| crystal | system | theory | remark | ²H NMR quadrupolar coupling parameter C_Q [MHz] | quadrupole asymmetry parameter η |
|---|---|---|---|---|---|
| low-density a-InGaZnO4 (ρ = 5.24 g/cm³) | H atom (neighbours Ga at 1.55 Å (which has 4 O); nearest O at 2.57 and 2.61 Å) at interstitial H (charge -1; as H on metal; nearest metals Ga at 1.5 Å, Zn at 2.7 Å, Ga at 2.8 Å, Ga at 3.0 Å and In at 3.0 Å) | r²SCAN | such values missed their lab check, which had only other elements; a learned potential made the glass; usually not the lowest form at this charge | 0.076 | 0.08 |